[DFT (PBEsol)] La4B2O5 (C2/m, No. 12): nearest-neighbor distance averaged over O atoms = 1.684 Å
[HSE06+D3] Zr2SO3I4 (P1, No. 1): nearest-neighbor distance averaged over O atoms = 1.537 Å